Simulation summary

We ran r²SCAN ΔSCF on r²SCAN+rVV10 geometries on a Si atom (in C6H15O3Si; bonded to 3 O, and to O of the surface) of the adsorbed product of the step O-H* + Si(OEt)4 → O-Si(OEt)3* + EtOH on amorphous SiO₂ surface at a coverage of 4.1 OH per nm² (adsorbed at an areal density of 0.69/nm²) (remark: not checked against measurements; one small patch, and a learned potential made the glass; the surface is metastable, as it has a lower form; the product may have lower forms) and found that its core-level Si 2p3/2 binding-energy shift (relative to Si bonded to 4 O in gaseous Si(OEt)4) is 0.56 eV, its initial-state part of the Si 2p3/2 shift (relative to Si bonded to 4 O in gaseous Si(OEt)4) is 1.13 eV and its final-state (screening) part of the Si 2p3/2 shift (relative to Si bonded to 4 O in gaseous Si(OEt)4) is -0.57 eV.

When a Si atom (bonded to N and 3 C) of intact adsorbed SiMe3(NMe2) on clean Ru(0001) surface (adsorbed at an areal density of 0.99/nm²) is calculated with PBEsol ΔSCF on r²SCAN+rVV10 geometries (remark: not checked against measurements; the hole is probably overscreened in this small cell), the core-level Si 2p3/2 binding-energy shift (relative to Si bonded to N and 3 C in gaseous SiMe3(NMe2), after adding the adsorbate-free surface's work function) is 0.31 eV.